DFT results

Q: What does transition-state theory on r²SCAN+rVV10 give for the reaction [C4H10Si]H* + MoO2Cl2 → [C4H10Si]MoO2Cl* + HCl at a full inhibitor layer of butylsilane (bound by SiH3(nBu) → SiC4H11* + ½ H2; 5.6 per nm²) on bare TiN(100) (1.78 nm² cell, gas at 10 Pa) (remark: not checked against measurements; from a constrained structure, not a true saddle; the final products' energy is unknown; the reference layer relaxed to a lower form; the top may be a constrained point on the way into the layer; with estimated vibrations)?
A: The log10 of the net rate per site in s⁻¹, ignoring competing reactions (250 °C) is -27.6, the log10 of the net rate per site in s⁻¹, ignoring competing reactions (400 °C) is -21.6 and the log10 of the net rate per site in s⁻¹, ignoring competing reactions (550 °C) is -17.7.

Q: What does r²SCAN+rVV10 give for MoF6 adsorbed on a full inhibitor layer of ethanol (bound by EtOH → C2H5O* + ½ H2; 6.7 per nm²) on clean W(110) (cell footprint 1.48 nm²) (remark: not checked against measurements; it binds more strongly between the inhibitors; the adsorbed precursor is ionized, so this holds only at about one per cell)?
A: The molecular adsorption energy (negative if bound) is -1.91 eV.

Q: What does optB88-vdW//r²SCAN+rVV10 give for the reaction [C6H5N]H* + Y(MeCp)3 → [C6H5N]Y(MeCp)2* + MeCpH (Y(MeCp)3 = tris(methylcyclopentadienyl)yttrium) at a full inhibitor layer of aniline (bound by aniline + OH* → C6H6N* + H2O; 4.2 per nm²), less one molecule per cell, on amorphous HfO2 with 6.7 OH per 100 Å² of surface (cell footprint 1.19 nm²) (remark: not checked against measurements; one patch of a glass that a learned potential made)?
A: The reaction energy (from the separated reactants to the adsorbed products) is 0.06 eV.

Task: estimate the rev-vdW-DF2//r²SCAN+rVV10 result for the reaction [C6H5O3P]H* + HfCl4 → [C6H5O3P]HfCl3* + HCl at a full inhibitor layer of phenylphosphonic acid (bound by PhPO3H2 + OH* → PC6H6O3* + H2O; 3.4 per nm²), less one molecule per cell, on amorphous SiO2 with 4.1 OH per 100 Å² of surface (cell footprint 1.45 nm²) (remark: not checked against measurements; one patch of a glass that a learned potential made; the slab has a lower form).
Answer: reaction energy (from the separated reactants to the separated products) -0.92 eV

Q: What does rev-vdW-DF2//r²SCAN+rVV10 give for the reaction CoCp2 → C10H9Co* + H* (by C-H scission; CoCp2 = bis(cyclopentadienyl)cobalt) at a full inhibitor layer of acetylacetone (enol) (bound by Hacac → C5H7O2* + ½ H2; 2.5 per nm²) on clean Ru(0001) (cell footprint 1.57 nm²) (remark: not checked against measurements; an unconfirmed saddle; the inhibitors move aside, over an unknown barrier)?
A: The transition-state energy (relative to the separated reactants) is 0.01 eV, the activation barrier (from the adsorbed state) is 0.91 eV and the shift of the transition-state energy by the inhibitor (inhibited less uninhibited surface, each at its best site) is 1.44 eV.

Q: What does transition-state theory on rev-vdW-DF2//r²SCAN+rVV10 give for bis(ethylcyclopentadienyl)ruthenium adsorbed on a full inhibitor layer of 1,3-diisopropylimidazol-2-ylidene (bound by IiPr → IiPr*; 1.3 per nm²), less one molecule per cell, on clean Cu(111) (at a gas pressure of 10 Pa, in a 1.48 nm² simulation cell) (remark: not checked against measurements; with estimated vibrations)?
A: The log10 of the equilibrium fractional coverage by the intact molecule, ignoring reactions (250 °C) is -5.3.